Calculated properties

ordered Ga0.5Al0.5N in Pmm2, #25; PET-OMAD-S (machine-learned potential); enthalpy of formation: -1.04 eV/atom
Ge2H4O2SSe in Pc, #7; rVV10; enthalpy of formation: -0.28 eV/atom
Se6Sn2Zr in P-3m1, #164; r2SCAN+rVV10 (remark: doubtful: it includes the strain energy of another functional's geometry); enthalpy of formation: -0.82 eV/atom
GeNTi2 in P6_3/mmc, #194; PBEsol; enthalpy of formation: -1.37 eV/atom
AlBi2SbTe6 in Pm, #6; HSE06 (remark: doubtful: it includes the strain energy of another functional's geometry); enthalpy of formation: -0.26 eV/atom
Cr2HfN5Ti2 in R3m, #160; SevenNet-l3i5 (machine-learned potential); enthalpy of formation: -1.17 eV/atom
ReS3Se3V2 in Cm, #8; rVV10; enthalpy of formation: -0.73 eV/atom
SrTlO3 in Pm-3m; PBEsol; enthalpy of formation: -1.31 eV/atom